single Bi adatom at a triangular-microfacet step edge (B step) on the (0001) face of Ru | transition-state theory on PBEsol (remark: the same calculation in r2SCAN+rVV10 missed its lab check on barriers; the prefactor is assumed, and may be tenfold off) | rate constant k(25 °C) per path for descent of the step by the exchange mechanism: 7.6e-08 s⁻¹ | rate constant k(100 °C) per path for descent of the step by the exchange mechanism: 0.00055 s⁻¹ | rate constant k(250 °C) per path for descent of the step by the exchange mechanism: 14 s⁻¹ | rate constant k(400 °C) per path for descent of the step by the exchange mechanism: 3700 s⁻¹
one Ni adatom at the A step of Rh(111), the step with a square microfacet | transition-state theory on RPBE with PBEsol's prefactor (remark: the same calculation in r2SCAN+rVV10 missed its lab check on barriers; the prefactor is assumed, and may be tenfold off) | rate constant k(25 °C) per path for descent of the step by the exchange mechanism: 860 s⁻¹ | rate constant k(100 °C) per path for descent of the step by the exchange mechanism: 69000 s⁻¹ | rate constant k(250 °C) per path for descent of the step by the exchange mechanism: 1e+07 s⁻¹ | rate constant k(400 °C) per path for descent of the step by the exchange mechanism: 1.6e+08 s⁻¹
one Mn adatom at the A step of Au(111), the step with a square microfacet | transition-state theory on RPBE with r2SCAN+rVV10's prefactor (remark: the same calculation in r2SCAN+rVV10 missed its lab check on barriers; the prefactor is assumed, and may be tenfold off; only a scale, as the barrier is under 3 kT) | rate constant k(25 °C) per path for descent of the step by the exchange mechanism: 1.4e+12 s⁻¹ | rate constant k(100 °C) per path for descent of the step by the exchange mechanism: 1.4e+12 s⁻¹ | rate constant k(250 °C) per path for descent of the step by the exchange mechanism: 1.5e+12 s⁻¹ | rate constant k(400 °C) per path for descent of the step by the exchange mechanism: 1.5e+12 s⁻¹
a single Pt adatom at an A step (with a square microfacet) of Ir(111) | transition-state theory on PBEsol with r2SCAN+rVV10's prefactor (remark: the same calculation in r2SCAN+rVV10 missed its lab check on barriers; the prefactor is assumed, and may be tenfold off) | rate constant k(25 °C) per path for descent of the step by the exchange mechanism: 0.023 s⁻¹ | rate constant k(100 °C) per path for descent of the step by the exchange mechanism: 14 s⁻¹ | rate constant k(250 °C) per path for descent of the step by the exchange mechanism: 21000 s⁻¹ | rate constant k(400 °C) per path for descent of the step by the exchange mechanism: 1.2e+06 s⁻¹